Calculated properties

Formula; Space group; System; Method; Calculated band gap E_g [eV]
AuBiTe; P213; (001) surface, 10.3 Å film; HSE12s; 0.30
GeSbF₅; P1; -; LC-ωPBE; 11.05
TlMnCl₃; Pnma; -; HSE; 3.64
CuAlGe; F4̄3m; (110)-oriented surface, 10.1 Å thin film; r2SCAN+D3(BJ)-ATM+SOC; 0.00